DFT results

Crystal, Symmetry, Case, Theory, Remark, Axial ⁹¹Zr hyperfine coupling b (A∥ = a + 2b) [MHz]
monoclinic O2Zr, -, "H(i)-Sc(Zr) associate, charge +1, spin 1/2, about C1 symmetry, nucleus: Zr with 7 O at 2.02 to 2.29 Å, 2.18 Å from the atom with the most spin", HSE, "a lower, rearranged state exists; the isotropic part lacks core polarization", 0.54
HfO4Zr, Pc, "V(Zr)-W(Hf) associate, polar orthorhombic phase, Hf and Zr in alternate (001) planes, charge -1, spin 1/2, about C1 symmetry, nucleus: Zr with 7 O at 2.04 to 2.31 Å, 3.22 Å from the atom with the most spin", DD-PBE0 on HSE06 geometries, this charge is never the stable one; the isotropic part lacks core polarization, -0.15